Calculated properties

H$_3$PO$_4$-induced rupture of the Si-O linkage in the Si(C$_6$H$_5$)(OH)$_2$-OSiH$_3$ cluster (a model of a low-k film or a silane monolayer) in aqueous solution, 3 further explicit waters, etchant at 1 mol/L, associative path by ωB97M-V/SMD//B3LYP-D4 (remark: this method missed its lab check; in ωB97M-V/SMD it lies below a neighboring minimum, so is no barrier from that side) => Gibbs energy of the first transition state relative to the separated reactants (Si-O forms, 25 °C) 52.2 kJ/mol
reaction in which H$_2$F$_3$⁻ cleaves the B–O bond of the borosilicate glass model fragment BF$_2$-OSi(OH)$_3$ in an aqueous medium, 3 further explicit waters, etchant at 1 mol/L, associative path by r2SCAN-D4/SMD//B3LYP-D4 (remark: this method missed its lab check; no saddle was found, so a constrained structure stands in for it) => Gibbs energy of the first transition state relative to the separated reactants (B-O forms and 2 H transfers, 25 °C) 4.5 kJ/mol
HF$_2$⁻-mediated Si–N bond breaking in the SiF$_3$-N(SiH$_3$)$_2$ cluster model of silicon nitride in water, 1 further explicit water, etchant at 1 mol/L, associative path by ωB97M-V/C-PCM//B3LYP-D4 (remark: this method missed its lab check; no saddle was found, so a constrained structure stands in for it; in ωB97M-V/SMD it lies below a neighboring minimum, so is no barrier from that side; with so few waters the separated reactants lie too high, so the etchant seems too reactive) => Gibbs energy of the first transition state relative to the separated reactants (Si-F forms, 25 °C) 35.4 kJ/mol
HF-induced splitting of HfF$_3$-OHf(OH)$_3$ (HfO$_2$ model cluster) at its Hf–O bond with H$_3$O⁺ as co-reactant under aqueous conditions, 3 further explicit waters, etchant at 1 mol/L, its parts already together, a path on which the metal first binds the new group by PBE0-D3(BJ)/SMD//B3LYP-D4 (remark: this method missed its lab check; includes the metal's uptake of water; the metal may hold too few waters; forms with a further bridge, which can be much lower, were left out) => Gibbs energy of the first transition state relative to the separated reactants (Hf-F forms, 25 °C) -89.9 kJ/mol, Gibbs energy of the intermediate relative to the separated reactants (with the bond whole and a new group other than water on the metal, 25 °C) -165.1 kJ/mol, Gibbs energy of the second transition state relative to the separated reactants (Hf-O breaks, 25 °C) -116.2 kJ/mol, Gibbs energy of the product complex relative to the separated reactants (25 °C) -157.8 kJ/mol
cleavage of the Si-C bond in SiF$_3$-C$_6$H$_5$ by aqueous OH⁻, a cluster model for as-deposited and plasma-treated low-k dielectrics, 3 further explicit waters, etchant at 1 mol/L, associative path by LC-ωPBE-D3(BJ)/SMD//B3LYP-D4 (remark: this method missed its lab check; no saddle was found, so a constrained structure stands in for it) => Gibbs energy of the first transition state relative to the separated reactants (Si-O forms and H transfer, 25 °C) 34.3 kJ/mol
hydrolysis of the Si-Si bond in Si(SiH$_3$)(OH)$_2$-SiH$_3$ (a cluster model of silicon) in aqueous solution, 6 further explicit waters, in pure water, associative path by ωB97M-V/C-PCM//B3LYP-D4 (remark: this method missed its lab check; in ωB97M-V/SMD it lies below a neighboring minimum, so is no barrier from that side) => Gibbs energy of the first transition state relative to the separated reactants (Si-O forms and H transfer, 25 °C) 82.2 kJ/mol
aqueous-phase scission of the silicon–oxygen bond in SiF$_3$-OSiH$_3$ (a molecular model for SiO$_2$) by the OH⁻ ion, 1 further explicit water, etchant at 1 mol/L, associative path by DLPNO-CCSD(T)/CBS//B3LYP-D4 plus ωB97M-V/SMD solvation (remark: this method missed its lab check; no saddle was found, so a constrained structure stands in for it; with so few waters the separated reactants lie too high, so the etchant seems too reactive) => Gibbs energy of the first transition state relative to the separated reactants (Si-O forms and H transfer, 25 °C) 30.5 kJ/mol
the aqueous cleavage of the Si-C bond of SiF3-CH2F (a cluster model of a low-k film, as made or after a plasma) by OH⁻, 3 further explicit waters, etchant at 1 mol/L, associative path by r2SCAN-D4/SMD//B3LYP-D4 (remark: this method missed its lab check; no saddle was found, so a constrained structure stands in for it) => Gibbs energy of the first transition state relative to the separated reactants (Si-O forms and H transfer, 25 °C) 30.3 kJ/mol
the aqueous cleavage of the In-O bond of InF2(H2O)-OIn(OH)2(H2O) (a cluster model of In2O3) by HCl, 3 further explicit waters, etchant at 1 mol/L, its parts already together, a path on which the metal first binds the new group by ωB97M-V/C-PCM//B3LYP-D4 (remark: this method missed its lab check; includes the metal's uptake of water; the metal may hold too few waters; forms with a further bridge, which can be much lower, were left out) => Gibbs energy of the first transition state relative to the separated reactants (In-Cl forms, 25 °C) -122.2 kJ/mol, Gibbs energy of the intermediate relative to the separated reactants (with the bond whole and a new group other than water on the metal, 25 °C) -173.7 kJ/mol, Gibbs energy of the second transition state relative to the separated reactants (In-O breaks, 25 °C) -131.9 kJ/mol, Gibbs energy of the product complex relative to the separated reactants (25 °C) -142.4 kJ/mol
aqueous-phase scission of the silicon–oxygen bond in SiF$_3$-OSiF$_3$ (a molecular model for SiO$_2$) by the HF$_2$⁻ ion, 3 further explicit waters, etchant at 1 mol/L, associative path by LC-ωPBE-D3(BJ)/SMD//B3LYP-D4 (remark: this method missed its lab check; no saddle was found, so a constrained structure stands in for it) => Gibbs energy of the first transition state relative to the separated reactants (Si-F forms, 25 °C) 29.6 kJ/mol
aqueous-phase hydrolytic cleavage of the Si–H bond of Si(OH)$_3$-H with H$_3$O⁺ as the acid, 3 further explicit waters, etchant at 1 mol/L, associative path by PBE0-D3(BJ)/SMD//B3LYP-D4 (remark: this method missed its lab check; in ωB97M-V/SMD it lies below a neighboring minimum, so is no barrier from that side; probably too high, as the hydronium must stay beside the bond) => Gibbs energy of the first transition state relative to the separated reactants (Si-O forms and H transfer, 25 °C) 61.6 kJ/mol
the aqueous oxidation of the Si-As bond of SiH2(OH)-AsH2 (a cluster model of arsenic-doped silicon) by H2O2 with HF, 3 further explicit waters, etchant at 1 mol/L, its parts already together, multistep oxidation by r2SCAN-D4/SMD//B3LYP-D4 (remark: this method missed its lab check; no saddle was found, so a constrained structure stands in for it; in ωB97M-V/SMD it lies below a neighboring minimum, so is no barrier from that side) => Gibbs energy of the first transition state relative to the separated reactants (Si-O forms and H transfer, 25 °C) 46.2 kJ/mol
aqueous Ge–Si oxidation reaction between H$_2$O$_2$ and the GeH$_2$F–SiH$_3$ molecular cluster model of SiGe, 3 further explicit waters, etchant at 1 mol/L, multistep oxidation by ωB97M-V/C-PCM//B3LYP-D4 (remark: this method missed its lab check; in ωB97M-V/SMD it lies below a neighboring minimum, so is no barrier from that side) => Gibbs energy of the first transition state relative to the separated reactants (Si-O forms and H transfer, 25 °C) 62.9 kJ/mol
aqueous Cd–Te oxidation reaction between H$_2$O$_2$ and the Cd(OH)(H$_2$O)$_2$–TeH molecular cluster model of CdTe, 3 further explicit waters, etchant at 1 mol/L, multistep oxidation by ωB97M-V/SMD//B3LYP-D4 (remark: this method missed its lab check; a structure keeps a stray imaginary mode; probably too high, as this functional overestimates saddles with a long O-O bond; includes the metal's uptake of water; the metal may hold too few waters) => Gibbs energy of the first transition state relative to the separated reactants (Te-O forms, O-O breaks and H transfer, 25 °C) 92.6 kJ/mol
wet-etch step in which aqueous HF$_2$⁻ breaks the Si-H bond of the silicon model cluster SiH(SiH$_3$)F-H, 3 further explicit waters, etchant at 1 mol/L, associative path by PBE0-D3(BJ)/SMD//B3LYP-D4 (remark: this method missed its lab check; no saddle was found, so a constrained structure stands in for it) => Gibbs energy of the first transition state relative to the separated reactants (Si-F forms, 25 °C) 34.7 kJ/mol
the aqueous cleavage of the Si-O bond of Si(OH)2-O in the ring Si(OH)2O(SiH2O)3 (a cluster model of SiO2) by HF, 3 further explicit waters, etchant at 1 mol/L, associative path by LC-ωPBE-D3(BJ)/SMD//B3LYP-D4 (remark: this method missed its lab check) => Gibbs energy of the first transition state relative to the separated reactants (Si-F forms and 3 H transfers, 25 °C) 60.0 kJ/mol, Gibbs energy of the first intermediate relative to the separated reactants (adduct, 25 °C) 19.7 kJ/mol, Gibbs energy of the second intermediate relative to the separated reactants (adduct, 25 °C) 41.4 kJ/mol, Gibbs energy of the third transition state relative to the separated reactants (H transfer, 25 °C) 42.9 kJ/mol, Gibbs energy of the third intermediate relative to the separated reactants (adduct, 25 °C) 45.8 kJ/mol
aqueous-phase Si–H scission of SiF$_3$-H by the NH$_2$O⁻ ion, 3 further explicit waters, etchant at 1 mol/L, associative path by DLPNO-CCSD(T)/CBS//B3LYP-D4 plus ωB97M-V/SMD solvation (remark: this method missed its lab check; no saddle was found, so a constrained structure stands in for it) => Gibbs energy of the first transition state relative to the separated reactants (Si-O forms, 25 °C) 39.0 kJ/mol
H$_2$SO$_4$ attack on a Hf(OH)$_3$-OHf(OH)$_3$ cluster representing HfO$_2$ with Hf–O bond rupture in aqueous medium, 3 further explicit waters, etchant at 1 mol/L, its parts already together, a path on which the metal first binds the new group by ωB97M-V/SMD//B3LYP-D4 (remark: this method missed its lab check; includes the metal's uptake of water; the metal may hold too few waters; forms with a further bridge, which can be much lower, were left out) => Gibbs energy of the first transition state relative to the separated reactants (Hf-O forms, 25 °C) -133.2 kJ/mol
HF/H$_3$O⁺ etching of the Si–O bond of SiF$_2$–O in the cyclic cluster SiF$_2$O(SiH$_2$O) modelling strained SiO$_2$, in aqueous solution, 3 further explicit waters, etchant at 1 mol/L, its parts already together, associative path by DLPNO-CCSD(T)/CBS//B3LYP-D4 plus ωB97M-V/SMD solvation (remark: this method missed its lab check; in ωB97M-V/SMD it lies below a neighboring minimum, so is no barrier from that side) => Gibbs energy of the first transition state relative to the separated reactants (Si-F forms and H transfer, 25 °C) 38.8 kJ/mol, Gibbs energy of the second transition state relative to the separated reactants (Si-O breaks and H transfer, 25 °C) -37.1 kJ/mol
F⁻ attack on a GeH$_2$(SiH$_3$)-OH cluster representing SiGe with Ge–O bond rupture in aqueous medium, 3 further explicit waters, etchant at 1 mol/L, associative path by ωB97M-V/C-PCM//B3LYP-D4 (remark: this method missed its lab check; no saddle was found, so a constrained structure stands in for it) => Gibbs energy of the first transition state relative to the separated reactants (Ge-F forms, 25 °C) 60.7 kJ/mol, Gibbs energy of the second transition state relative to the separated reactants (Ge-O breaks and H transfer, 25 °C) 89.1 kJ/mol
H$_2$SO$_4$ attack on a Ti(OH)$_3$-OTi(OH)$_3$ cluster representing TiO$_2$ with Ti–O bond rupture in aqueous medium, 3 further explicit waters, etchant at 1 mol/L, its parts already together, a path on which the metal first binds the new group by PBE0-D3(BJ)/SMD//B3LYP-D4 (remark: this method missed its lab check; no saddle was found, so a constrained structure stands in for it; includes the metal's uptake of water; the metal may hold too few waters; forms with a further bridge, which can be much lower, were left out) => Gibbs energy of the first transition state relative to the separated reactants (Ti-O forms, 25 °C) -11.8 kJ/mol